Formula & System & Method & Remark & Segregation energy from its most stable site in bulk W (negative if bound) (most stable site) [eV] \\
\hline
Si at the Σ3 STGB (boundary plane (111), tilt axis [1$\bar{1}$0]) in bcc W & 1.44 solute atoms per nm² & r2SCAN & this method missed its lab check & -1.65 \\